First-principles data

* gaseous ZrMeCl3⁺, doublet, cation of: trichloro(methyl)zirconium: ωB97X-D3(BJ) energy of zero-point vibrations 0.989 eV, lowest normal-mode frequency (harmonic) 60 1/cm, highest harmonic frequency 3222 1/cm
* gaseous TaH2Cl⁺, doublet, cation of: chlorodihydridotantalum: ωB97X-D3(BJ) energy of zero-point vibrations 0.382 eV
* gaseous IrBr(CO)⁻, doublet, anion of: bromo(carbonyl)iridium: ωB97X-D3(BJ) energy of zero-point vibrations 0.249 eV, lowest normal-mode frequency (harmonic) 68 1/cm, highest harmonic frequency 1996 1/cm
* gaseous PH2Cl⁻, doublet, anion of: chlorophosphine: ωB97X-D3(BJ) energy of zero-point vibrations 0.429 eV
* gaseous PtF4⁺, quartet, cation of: platinum tetrafluoride: ωB97X-D3(BJ) energy of zero-point vibrations 0.258 eV, lowest normal-mode frequency (harmonic) 103 1/cm, highest harmonic frequency 795 1/cm
* gaseous NF⁻, doublet, anion of: nitrogen monofluoride: ωB97X-D3(BJ) energy of zero-point vibrations 0.049 eV, vibrational wavenumber in the harmonic approximation 796 1/cm
* gaseous Si(NMe2)3⁻, singlet, anion of: tris(dimethylamido)silicon: ωB97X-D3(BJ) energy of zero-point vibrations 6.694 eV
* gaseous InCl2(SMe)⁻, doublet, anion of: dichloro(methanethiolato)indium: ωB97X-D3(BJ) energy of zero-point vibrations 1.110 eV, lowest normal-mode frequency (harmonic) 38 1/cm, highest harmonic frequency 3151 1/cm
* gaseous LaOF⁻, doublet, anion of: fluorooxolanthanum: ωB97X-D3(BJ) (remark: the ion may have a lower form) energy of zero-point vibrations 0.082 eV
* gaseous IrO2I2⁻, singlet, anion of: diiododioxoiridium: ωB97X-D3(BJ) energy of zero-point vibrations 0.194 eV, lowest normal-mode frequency (harmonic) 43 1/cm, highest harmonic frequency 1078 1/cm
* gaseous Ge(OEt), name: ethoxogermanium: ωB97X-D3(BJ) energy of zero-point vibrations 1.912 eV
* gaseous CNMe⁺, doublet, cation of: methyl isocyanide: ωB97X-D3(BJ) energy of zero-point vibrations 1.245 eV, lowest normal-mode frequency (harmonic) 331 1/cm, highest harmonic frequency 3204 1/cm
* gaseous BrF3, name: bromine trifluoride: ωB97X-D3(BJ) energy of zero-point vibrations 0.174 eV
* gaseous Ru(MeCp)⁺, singlet, cation of: (methylcyclopentadienyl)ruthenium: ωB97X-D3(BJ) energy of zero-point vibrations 3.098 eV
* gaseous PCl2(NEtMe)⁺, doublet, cation of: dichloro(ethylmethylamino)phosphine: ωB97X-D3(BJ) (remark: the ion is at best metastable) energy of zero-point vibrations 3.163 eV
* gaseous Mg(OEt)⁻, singlet, anion of: ethoxomagnesium: ωB97X-D3(BJ) energy of zero-point vibrations 1.862 eV
* gaseous OsCl⁻, quintet, anion of: osmium monochloride: ωB97X-D3(BJ) energy of zero-point vibrations 0.016 eV, vibrational wavenumber in the harmonic approximation 260 1/cm
* gaseous HfF4(thf)⁻, doublet, anion of: tetrafluoro(tetrahydrofuran)hafnium: ωB97X-D3(BJ) (remark: the ion is at best metastable) energy of zero-point vibrations 3.449 eV
* gaseous SeMe(NCO)⁻, doublet, anion of: (isocyanato)(methyl)selenium: ωB97X-D3(BJ) energy of zero-point vibrations 1.329 eV, lowest normal-mode frequency (harmonic) 32 1/cm, highest harmonic frequency 3176 1/cm
* gaseous GeCl2(py)⁻, doublet, anion of: dichloro(pyridine)germanium: ωB97X-D3(BJ) energy of zero-point vibrations 2.453 eV
* gaseous HfCl3(NH3)⁺, singlet, cation of: amminetrichlorohafnium: ωB97X-D3(BJ) energy of zero-point vibrations 1.162 eV, lowest normal-mode frequency (harmonic) 65 1/cm, highest harmonic frequency 3524 1/cm
* gaseous MoCl3⁺, triplet, cation of: molybdenum trichloride: ωB97X-D3(BJ) energy of zero-point vibrations 0.103 eV
* gaseous MoH2⁻, sextet, anion of: molybdenum dihydride: ωB97X-D3(BJ) energy of zero-point vibrations 0.193 eV
* gaseous SnCl4(NH3), name: amminetetrachlorotin: ωB97X-D3(BJ) energy of zero-point vibrations 1.206 eV
* gaseous GeOCl⁻, singlet, anion of: chlorooxogermanium: ωB97X-D3(BJ) energy of zero-point vibrations 0.086 eV
* gaseous ZrEtCl3⁻, doublet, anion of: trichloro(ethyl)zirconium: ωB97X-D3(BJ) energy of zero-point vibrations 1.804 eV
* gaseous CuCp(C2H4)⁻, doublet, rearranged, anion of: (cyclopentadienyl)(ethylene)copper: ωB97X-D3(BJ) (remark: the ion is at best metastable) energy of zero-point vibrations 3.575 eV
* gaseous GaCl(OH)⁻, singlet, anion of: chloro(hydroxo)gallium: ωB97X-D3(BJ) energy of zero-point vibrations 0.373 eV
* gaseous TiOBr2⁻, doublet, anion of: dibromooxotitanium: ωB97X-D3(BJ) energy of zero-point vibrations 0.119 eV
* gaseous OsMe3⁻, singlet, anion of: trimethylosmium: ωB97X-D3(BJ) energy of zero-point vibrations 2.824 eV
* gaseous ZrMe3⁻, singlet, anion of: trimethylzirconium: ωB97X-D3(BJ) energy of zero-point vibrations 2.674 eV
* gaseous Sb(SH)2, name: bis(sulfanyl)antimony: ωB97X-D3(BJ) energy of zero-point vibrations 0.506 eV, lowest normal-mode frequency (harmonic) 116 1/cm, highest harmonic frequency 2750 1/cm